Within r2SCAN, an O atom (bonded to 2 In and 1 Ga at 1.81 to 2.12 Å) in low-density a-InGaZnO4 (ρ = 5.24 g/cm³) (undefected host, quenched structure no. 8) (remark: such values missed their lab check; a learned potential made the glass) is found to have a C_Q (e²qQ/h) of ¹⁷O of 5.50 MHz and an asymmetry parameter η of the electric field gradient tensor of 0.31.